Calculated properties

Pca2_1 ZrO2 (001) slab in vacuum (6 cation layers), P along [001], 1×2 supercell, 2 each of OH⁻ on the (+) polar surface and H⁺ on the (−) polar surface, Zr-site doping with 1 Ca plus 1 O vacancy per 53 Å² supercell, Ca in cation layer 1 counted from the (+) surface; r2SCAN on r2SCAN+rVV10 geometries (remark: the same calculation in r2SCAN+rVV10 missed its lab check; the doped film is only metastable; includes a rearrangement of a face with the dopants in the middle); E(Ca at site) − E(Ca at mid-film), negative if favorable: -0.400 eV per Ca
slab model of the monoclinic Hf0.5Zr0.5O2 (-111) surface (P21/c, free-standing, 6 cation layers), Hf–Zr alternating planes, no adsorbates, 1 Ca_Hf + 1 V_O / 44 Å², dopants in cation layer 2 counted from the surface; r2SCAN+rVV10 (remark: this method missed its lab check; includes a move of the O vacancy to the surface); E(Ca at site) − E(Ca at mid-film), negative if favorable: -1.001 eV per Ca